Calculations on an ordered monolayer of the thiol C11H22S (R-SH → RS* + ½ H2, R = undec-10-enyl) on clean Ir(111) single-crystal surface with r²SCAN+rVV10 on rev-vdW-DF2 geometries (remark: this kind of calculation missed its lab check) yield a packing density with the lowest energy per molecule (out of 3.93, 4.49 and 5.24) of 3.93 molecules/nm².